crystal  space group  case  method  remark  surface energy σ [J m-2]  expt.
tin(II) sulfide(010)  #62  4.0-Å-thick slab  GGA-PBE  doubtful: it includes the strain energy of another functional's geometry  0.22  -
TaW2  Fmmm  (001) surface, 20.2 Å film  r²SCAN  doubtful: it includes the strain energy of another functional's geometry  3.49  -
B2 YIr  Pm-3m  (110) surface, 14.3 Å film  GGA-PBEsol  -  1.62  -
titania(010)  #62  3.7-Å-thick slab  MACE-MPA-0 (machine-learned potential)  doubtful  0.33  TiO2 (rutile, P42/mnm): mean surface energy 2.2 J/m² (calorimetry)
alpha-titanium(11-20)  #194  7.2-Å-thick slab  GGA-PBEsol  -  2.07  Ti (P63/mmc): mean surface energy 1.7 J/m²
cubic strontium chloride(111)  -  4.0-Å-thick slab  PW91  doubtful: it includes the strain energy of another functional's geometry  0.15  -
Co2MoTiSi2(100)  #31  7.2-Å-thick slab  SevenNet-0 (machine-learned potential)  -  2.11  -
CuAl2(001)  #10  19.6-Å-thick slab  EAM (force field)  -  1.26  -
tetragonal rutile stannic oxide(110)  -  13.5-Å-thick slab  TPSS  doubtful: it includes the strain energy of another functional's geometry  1.08  -
Pb2SSe  R-3m  (11-20) surface, 8.5 Å film  GGA-PBEsol  -  0.36  -
Al4GaAs5(010)  #8  4.0-Å-thick slab  r²SCAN  -  0.67  -
chromium tantalate(010)  #65  13.1-Å-thick slab  PET-OMat-S (machine-learned potential)  -  0.58  -